First-principles data

Co₂EuSi₂ (I4/mmm); HSE06 hybrid DFT; DOS near EF (about ±0.4 eV) 0.309 states/eV per atom; spin polarization around the Fermi energy 25.38 %; largest on-site spin moment 6.904 μ_B
Ca3Cu2Al7 (C2/m), Ag substituting for Cu, 1 in 6; DFT (PBEsol); DOS near EF (about ±0.4 eV) 0.390 states/eV per atom
HfNb5Mn4Ru2 (I4mm), close pair; DFT-LDA; DOS near EF (about ±0.4 eV) 0.730 states/eV per atom
Sr2Au4Zn3Ga (P-4m2), neutral Zn vacancy (4-fold site), 30-atom cell; HSE06 hybrid DFT; DOS near EF (about ±0.4 eV) 0.376 states/eV per atom
VHf₂N₃ (P-3m1), Ti-for-vanadium substitution, 1 of 4 replaced; r2SCAN+SOC (remark: doubtful); DOS near EF (about ±0.4 eV) 0.432 states/eV per atom
Sc₂Y₂O (P4/mmm), neutral antisite Sc on the Y sublattice, 30-atom simulation cell; rev-vdW-DF2; DOS near EF (about ±0.4 eV) 1.161 states/eV per atom
SnLaSe (P4/nmm), neutral antisite Sn on the La sublattice, 24-atom simulation cell; HSEsol; DOS near EF (about ±0.4 eV) 0.346 states/eV per atom
B11 AgTi, W-for-Ti substitution, 1 of 16 replaced; DFT (PBEsol); DOS near EF (about ±0.4 eV) 0.673 states/eV per atom